Ba2 O4 Si1 (space group I4/mmm, tetragonal); evGW0@r²SCAN; theoretical smallest direct gap: 4.938 eV
wurtzite BP; DFT-LDA; lowest optical phonon at the zone centre (negative if imaginary): 213.0 cm⁻¹